| Crystal | Space group | System | Theory | Remark | Result |
|---|---|---|---|---|---|
| bare (111)-oriented Rh | - | loss peak (mostly the umbrella of CH3 bonded to N) in the infrared difference spectrum (after less before, reacting groups only, field normal to the surface, 20 cm-1 line width) of the step NMe2* + H* → HNMe2 (earlier: HNMe2 dissociates at a bond to H), cell covering 1.0 square nanometres | r²SCAN+rVV10 | not checked against measurements; the product may have lower forms | IIR lost per cell (one line of equal height) 1.9 km/mol |
| Ta on Ru's site in amorphous Ru80P20 | - | mean over sites | PBEsol on r²SCAN geometries | the same calculation in r2SCAN missed its lab check; a learned potential made the glass; sites were chosen for an easy hop of the host's atom | activation energy of the vacancy hop relative to that of Ru itself (difference in barriers minus vacancy binding) -0.68 eV |
| gaseous Cu(CH3O)(dmap) | - | dmap: 1-dimethylamino-2-propoxide | ωB97M-V//ωB97X-D3(BJ) | - | 2S + 1 of the lowest-energy spin state 2 |
| substitutional F on the O site in amorphous Ga-Zn-O (Ga:Zn = 2:1) | - | in place of an O atom that had two Ga neighbors at 1.83 and 1.84 Å and one Zn neighbor at 2.02 Å | r2SCAN | a learned potential made the glass; not checked against measurements; one site in one model | Ec − ε(+/−) -0.74 eV |
| a single Nb adatom at a close-packed step of Pt(100) | - | - | PBEsol | the same calculation in r2SCAN+rVV10 missed its lab check on metal adatoms; the adatom is metastable, as it's lower once it enters or rearranges the surface | energy change on adsorbing a free atom at the step's foot (negative if bound) -9.282 eV |
| amorphous InGaZnO4 with 6.9 OH per nm² | - | gain peak (mostly the antisymmetric deformation of CH3 bonded to Si) in the infrared difference spectrum (after less before, reacting groups only, field normal to the surface, 20 cm-1 line width) of the step O-H* + SiMe3(NMe2) → O-SiMe3* + HNMe2, 1.2 nm² cell | r²SCAN+rVV10 | such values missed their lab check in r2SCAN+rVV10; one small patch, and a learned potential made the glass; the product may have lower forms | harmonic wavenumber 1448 cm⁻¹ |
| transition state of the gas-phase ligand exchange Mo((CH3)3CN)2Cl2 + AlH3 → MoH((CH3)3CN)2Cl + AlH2Cl | - | step 2 of the 2-step singlet mechanism | ωB97X-D3(BJ) | - | magnitude of the imaginary vibrational frequency 171 cm⁻¹; molybdenum–aluminum interatomic distance for the additional bond joining the reactants 2.80 Å; Mayer bond order of the additional Mo–Al bond between the two reactants 0.28; nitrogen–aluminum interatomic distance for the additional bond joining the reactants 2.53 Å; Mayer bond order of the additional N–Al bond between the two reactants 0.21; net Hirshfeld charge on the first reactant moiety 0.08 e |
| wurtzite AlN co-doped with Mg (16.7% of cation sites) and Si (16.7% of cation sites) | - | (0001) film with εxx = εyy = +1% in the film plane, one Al32Mg8Si8N48 SQS supercell, all dipoles reversed together via the layered hexagonal structure | LDA | not checked against measurements | polarization reversal barrier 329.7 meV per formula unit; energy offset of the reversed-polarization state from the starting state, without dopant migration 0.7 meV per formula unit; half of the polarisation reversal 2P_s along the c-axis 130.5 μC cm⁻² |
| hydroxylated monoclinic HfO2(001), with 7.6 bridging OH per nm² | - | band of the O-H stretch of OH bonded to three Hf (one mode per cell) at the reacting site before the step O-H* + O-HfCl3* → (O)2HfCl2* + HCl (earlier: HfCl4 binds at O-H and loses Cl as HCl; one surface proton had also moved), 1.1 nm² cell | r²SCAN+rVV10 | - | mean bond distance of the stretching bonds 0.967 Å; Cartesian harmonic force constant k coupling the two atoms along their bond 46.6 eV/Å² |
| amorphous gallium-zinc oxide (1:1 Ga:Zn) | - | Ga atom (neighbours O at 1.80, 1.81, 1.87 and 1.94 Å; nearest metal Zn at 3.11 Å; 3.86 Å from the defect) at an O vacancy holding one H (charge 0; as H on metal; the missing O was bonded to 2 Ga and 2 Zn; nearest metals Ga at 1.7 Å, Ga at 1.9 Å, Zn at 2.2 Å, Zn at 2.4 Å and Zn at 3.5 Å) | r2SCAN | not checked against measurements; a learned potential made the glass; this method's Ga and In couplings were 30 to 70% too small in two measured radicals; the isotropic part lacks core polarization; this form is never the stable one in HSE06 | Ga-69 isotropic HFCC 68.4 MHz; smallest-magnitude principal value of the ⁶⁹Ga hyperfine tensor 65.5 MHz; ⁶⁹Ga hyperfine coupling Ayy (intermediate-magnitude principal value) 65.8 MHz; largest-magnitude ⁶⁹Ga A-tensor principal component 74.0 MHz |
| oxygen-transfer redox reaction CuI(g) + N2O(g) → CuOI(g) + N2(g) | - | - | r²SCAN-D4//ωB97X-D3(BJ) | the same calculation in ωB97M-V missed its lab check on transition metals' reaction enthalpies | reaction enthalpy ΔHr (298 K) -53.6 kJ mol⁻¹ |
| reaction of SiHCl(CH3)2 with HCl to form SiHCl2CH3 and CH4 in the gas phase | - | - | transition-state theory with Eckart tunneling on PW6B95-D3(BJ)//ωB97X-D3(BJ) | the same calculation in ωB97M-V missed its lab check on rates | log10 of the high-pressure-limit rate constant (cm³ molecule⁻¹ s⁻¹) at 100 °C -34.4; log10 of the high-pressure-limit rate constant (cm³ molecule⁻¹ s⁻¹) at 200 °C -29.9; log10 of the high-pressure-limit rate constant (cm³ molecule⁻¹ s⁻¹) at 300 °C -27.0; log10 of the high-pressure-limit rate constant (cm³ molecule⁻¹ s⁻¹) at 400 °C -24.9 |
| reaction of WH2(O)Cl2 with H2 to form WH3(O)Cl and HCl in the gas phase | - | - | ωB97M-V//ωB97X-D3(BJ) (ωB97X-V for some structures) | - | κ_Eckart (highest TS, 100 °C) 1.3; κ_Eckart (highest TS, 200 °C) 1.2; κ_Eckart (highest TS, 300 °C) 1.1; κ_Eckart (highest TS, 400 °C) 1.1 |
| Bi3SbTe6 | R-3m | N on Te's site, an ordered alloy, on the 6c site with 3 Bi neighbours at a mean 3.07 Å, in the growth that favours it most, with chemical potentials relative to the elements of -1.03 eV for N and -0.22 eV for Te | r²SCAN+rVV10 with HSE06 band edges + a hydrogenic model with r²SCAN's band mass | a lower state may be missing; not checked against measurements | energy of formation for net charge 0 with the electron chemical potential at the VBM 3.69 eV |
| bare (010) facet of β-phase Ga2O3 | - | band of the rock of CH3 bonded to Si (mixed with the antisymmetric Si-C stretch of CH3 bonded to Si; the 2nd highest in wavenumber of 3 such; 2 modes per cell) at the reacting site after the step SiMe3(NMe2) → SiMe3* + NMe2*, cell covering 1.4 square nanometres | r²SCAN+rVV10 | the product may have lower forms | proportion of the band due to the named motion 57 % |
| amorphous indium-gallium oxide (2:1 In:Ga) | - | In atom (bonded to 6 O at 2.15 to 2.34 Å), quenched sample no. 5, free of defects | r²SCAN with semicore states | such values missed their lab check, which had only other elements; a learned potential made the glass; the sign means little, as η is near 1 | quadrupole coupling constant C_Q of ¹¹⁵In 167 MHz |
| β-Si3N4(0001) surface with 6.0 NH2/nm² and 6.0 NH/nm² | - | reaction N-SiH(NMe2)2* + N → N-SiH(NMe2)(NMeCH2)* + NH (hydrogen abstraction by a radical; following N-H* + SiH(NMe2)3 → N-SiH(NMe2)2* + HNMe2; the grafted Si is bonded to one NH of the surface), calculated in a cell of 1.50 square nanometers | rev-vdW-DF2//r²SCAN+rVV10 | not checked against measurements | energy of reaction ΔEr (reactants and products both separated) 0.33 eV; energy change on going from infinitely separated reactants to surface-bound products, before any desorb -0.05 eV; desorption energy of the gas-phase product 0.38 eV |
| Si–O scission in Si(OH)3–OAl(OH)3⁻ by H3PO4 in aqueous solution (cluster model for Al-bearing silicate) | - | 3 additional explicit water molecules, 1 M etchant, associative pathway, not the lowest path found | ωB97M-V/SMD//B3LYP-D4 | this method missed its lab check; the metal has fewer neighbors than in many solids, so may react far more easily than its film; the metal may hold too few waters; forms with a further bridge, which can be much lower, were left out | Gibbs free energy of activation ΔG‡ at 25 °C for the greatest climb from the reactants or any previously reached minimum 73.9 kJ mol⁻¹ |
| Ru | P63/mmc, No. 194 | (0001) cleavage through a layer of substitutional Fe on Ru sites, 1 Fe per 4 primitive in-plane unit cells (planar density 3.95 × 10¹⁴ cm⁻²), electrically neutral cell, fracture plane between layers 2.13 Å apart, Fe inside the crystal before fracture | r2SCAN | - | partial charge on iron from Bader analysis 0.48 e; shortest iron-ruthenium distance 2.631 Å; μ(Fe) 2.78 Bohr magnetons; length increase ΔL perpendicular to the sheet -0.07 Å |
| polar orthorhombic (Pca21) Hf0.5Zr0.5O2 with Ba on 6.25% of the cation sites and W on 6.25% of the cation sites | - | stress-free, one quasi-random Hf14Zr14Ba2W2O64 cell | r²SCAN+rVV10 | - | mean net Bader charge of Ba 1.55 e; mean net Bader charge of Hf 2.72 e; mean net Bader charge of Zr 2.69 e; mean net Bader charge of W 3.12 e; mean net Bader charge of O -1.33 e |
| post-reaction complex of the ligand exchange Ti(CH3)Cl3 + AlI3 → Ti(CH3)Cl2I + AlClI2 in the gas phase | - | spin singlet | PBE0-D3(BJ)//ωB97X-D3(BJ) | not checked against measurements | H_rel (298 K, separated reactants as zero) -64.0 kJ mol⁻¹ |
| OH-terminated α-cristobalite SiO2(101) with 4.9 single Si-OH groups per nm² | - | band of the bend of OH bonded to Si (mixed with the Si-O stretch of OH bonded to Si; motion of the slab's own bonds; the higher in wavenumber of 2 such; 4 modes per cell), cell covering 1.6 square nanometres | rev-vdW-DF2 | not checked against measurements | integrated IR absorption intensity per cell, polarised along the surface normal 41 km/mol |
| reaction Ir(acac)(CO)2* → Ir(acac)(CO)* + CO* on Ir(211) precovered with 7.7 CO per nm² | - | 1.82 nm² cell, acac: acetylacetonate | harmonic transition-state theory on optB88-vdW//rev-vdW-DF2 | the same calculation in rev-vdW-DF2 missed its lab check on clean surfaces' barriers; an adsorbed state may be short-lived; it may split as it lands; may be too fast, as any rise to the separated fragments isn't counted | log10 of the forward rate constant in s⁻¹ at 200 °C 12.5; log10 of the forward rate constant in s⁻¹ at 300 °C 12.7; log10 of the forward rate constant in s⁻¹ at 400 °C 12.7 |
| TaB2 | P6/mmm, No. 191 | Na_i center | PBEsol on r²SCAN geometries | not checked against measurements; it pushes an atom of B off its site | E_sol(Na) vs. bulk Na 11.85 eV |